Calculated properties

Within r2SCAN, an ordered substitutional alloy with W occupying 1/16 of the Mo sites in Mo (Im-3m) (neutral Mo15W cell of symmetry Pm-3m, in tension along [100], other stresses relaxed) is found to have a bond length d of the most stretched Mo–Mo pair at a tensile strain of 12.5% of 3.572 Å and a bond length d of the most stretched Mo–Mo pair at a tensile strain of 15% of 3.662 Å.